Simulation summary

HSE06+D3(BJ) run on monoclinic Lu4OS5 (space group #5), (100) surface plane, d_slab = 9.8 Å finished: theoretical lowest direct bandgap = 3.829 eV